Calculated properties

single magnesium adatom on suspended monolayer HfS2 (1T polytype) without defects by rev-vdW-DF2 on r2SCAN+rVV10 geometries (remark: the same calculation in r2SCAN+rVV10 missed its lab check; may not be converged) → binding energy (at its deepest site, against the free atom, positive if bound) 1.27 eV, energy relative to the free atom (at the transition state for passing through) 2.41 eV
one Ru atom on free-standing monolayer h-BN with a four-atom hole (one B and its three neighbours) by RPBE on r2SCAN+rVV10 geometries (remark: the same calculation in r2SCAN+rVV10 missed its lab check) → binding energy (at its deepest site, against the free atom, positive if bound) 3.34 eV, energy relative to an adatom on the pristine sheet (at its deepest site) -3.00 eV
one Na atom on free-standing monolayer h-BN with a single B vacancy by rev-vdW-DF2 on r2SCAN+rVV10 geometries (remark: the same calculation in r2SCAN+rVV10 missed its lab check) → binding energy (at its deepest site, against the free atom, positive if bound) 4.09 eV, energy relative to the free atom (at the transition state for passing through) -1.08 eV, energy relative to an adatom on the pristine sheet (at its deepest site) -3.94 eV, energy relative to an adatom on the pristine sheet (at the transition state for passing through) -0.92 eV
single Pd atom on unsupported graphene with a six-carbon hole (one ring) functionalized with H, one per rim atom on all 6 rim atoms by HSE06+rVV10 on r2SCAN+rVV10 geometries (remark: the same calculation in r2SCAN+rVV10 missed its lab check) → binding energy (at its deepest site, against the free atom, positive if bound) 1.38 eV, energy relative to the free atom (at the transition state for passing through) -0.50 eV, energy relative to an adatom on the pristine sheet (at its deepest site) -0.20 eV, energy relative to an adatom on the pristine sheet (at the transition state for passing through) 0.69 eV
one Al atom on free-standing monolayer 1T-TiS2 with one S vacancy in the upper face by rev-vdW-DF2 on r2SCAN+rVV10 geometries (remark: the same calculation in r2SCAN+rVV10 missed its lab check; a site away from the opening is lower) → binding energy (at its deepest site, against the free atom, positive if bound) 3.04 eV, energy relative to an adatom on the pristine sheet (at its deepest site) 0.24 eV
single Ni atom on free-standing graphene with a 3-atom vacancy cluster (trivacancy) by HSE06+rVV10 on r2SCAN+rVV10 geometries (remark: the same calculation in r2SCAN+rVV10 missed its lab check) → binding energy (at its deepest site, against the free atom, positive if bound) 6.13 eV, energy relative to an adatom on the pristine sheet (at its deepest site) -5.56 eV
Cu (space group Fm-3m, no. 225), substitutional W-P pair (both on Cu sites), 108-site supercell by PBEsol on rescaled r2SCAN geometries (remark: the same calculation in r2SCAN missed its lab check on indium's pairs in Cu and Ag) → binding energy (of the most stable configuration found, positive if they attract) 0.369 eV
Cr adatom on suspended graphene with a V4 vacancy (a C atom plus its three nearest neighbours) by rev-vdW-DF2 on r2SCAN+rVV10 geometries (remark: the same calculation in r2SCAN+rVV10 missed its lab check) → binding energy (at its deepest site, against the free atom, positive if bound) 3.10 eV, energy relative to an adatom on the pristine sheet (at its deepest site) -2.69 eV
lone Y atom on free-standing graphene with a divacancy edge-decorated by one H per rim atom (4 rim atoms) by RPBE on r2SCAN+rVV10 geometries (remark: the same calculation in r2SCAN+rVV10 missed its lab check) → binding energy (at its deepest site, against the free atom, positive if bound) 2.06 eV, energy relative to the free atom (at the transition state for passing through) -0.15 eV, energy relative to an adatom on the pristine sheet (at its deepest site) -1.11 eV, energy relative to an adatom on the pristine sheet (at the transition state for passing through) 0.80 eV
single indium adatom on suspended monolayer HfSe2 (1T polytype) without defects by r2SCAN+rVV10 (remark: this method missed its lab check) → binding energy (at its deepest site, against the free atom, positive if bound) 2.17 eV, energy relative to bulk In (at its deepest site) 0.47 eV
single Ti atom on defective monolayer h-BN (free-standing, 4-atom vacancy: one N and its three first neighbours) by HSE06+rVV10 on r2SCAN+rVV10 geometries (remark: the same calculation in r2SCAN+rVV10 missed its lab check) → binding energy (at its deepest site, against the free atom, positive if bound) 11.31 eV, energy relative to an adatom on the pristine sheet (at its deepest site) -10.61 eV
one Ru adatom on free-standing monolayer 1H-MoS2 with one Mo replaced by Re by r2SCAN+rVV10 (remark: this method missed its lab check) → binding energy (at its deepest site, against the free atom, positive if bound) 3.57 eV, energy relative to the free atom (at the transition state for passing through) -0.49 eV, energy relative to bulk Ru (at its deepest site) 3.10 eV, energy relative to bulk Ru (at the transition state for passing through) 6.18 eV, energy relative to an adatom on the pristine sheet (at its deepest site) -0.72 eV, energy relative to an adatom on the pristine sheet (at the transition state for passing through) 2.36 eV